First-principles data

Q: What does CCSD(T)//ωB97X-D3(BJ) give for gaseous NF3 (name: nitrogen trifluoride)?
A: The IP_vert is 13.63 eV.

Task: estimate the B2GP-PLYP-D3(BJ)//ωB97X-D3(BJ) result for gaseous Se(SiMe3)2 (name: bis(trimethylsilyl)selenium) (remark: not checked against measurements).
Answer: IP_vert 8.24 eV and IE_ad 7.85 eV

Task: estimate the ωB97M-V//ωB97X-D3(BJ) result for gaseous IrCl2(NH2) (name: amidodichloroiridium) (remark: not checked against measurements).
Answer: IP_vert 8.72 eV, IE_ad 8.67 eV, electron affinity at the fixed neutral geometry 1.64 eV, adiabatic electron affinity (EA_a) 2.48 eV and anion vertical electron detachment energy (VEDE) 2.83 eV

Task: estimate the r2SCAN-D4//ωB97X-D3(BJ) result for gaseous Mo(NtBu)2 (name: bis(tert-butylimido)molybdenum) (remark: not checked against measurements; a ground state's spin is unsure).
Answer: IP_vert 6.22 eV, IE_ad 6.13 eV, electron affinity at the fixed neutral geometry 0.96 eV and adiabatic electron affinity (EA_a) 1.26 eV

Task: estimate the PBE0-D3(BJ)//ωB97X-D3(BJ) result for gaseous WCl2 (name: tungsten dichloride) (remark: not checked against measurements; a ground state's spin is unsure).
Answer: IP_vert 8.29 eV, IE_ad 8.02 eV, electron affinity at the fixed neutral geometry 1.59 eV, adiabatic electron affinity (EA_a) 1.78 eV and anion vertical electron detachment energy (VEDE) 1.83 eV

Task: estimate the PBE0-D3(BJ)//ωB97X-D3(BJ) result for gaseous CoH2Cl (name: chlorodihydridocobalt) (remark: not checked against measurements; the double hybrid and the other functionals disagree; a ground state's spin is unsure; a species has a lower, rearranged form).
Answer: IP_vert 9.33 eV

Q: What does PBE0-D3(BJ)//ωB97X-D3(BJ) give for gaseous Al(vinyl)2 (name: divinylaluminium) (remark: not checked against measurements)?
A: The IP_vert is 7.22 eV, the IE_ad is 6.32 eV, the electron affinity at the fixed neutral geometry is 0.62 eV, the adiabatic electron affinity (EA_a) is 1.02 eV and the anion vertical electron detachment energy (VEDE) is 1.33 eV.

Task: estimate the PBE0-D3(BJ)//ωB97X-D3(BJ) result for gaseous Zn(OH)(iPr-amd) (name: (N,N'-diisopropylacetamidinato)(hydroxo)zinc) (remark: not checked against measurements).
Answer: IP_vert 7.47 eV and IE_ad 7.26 eV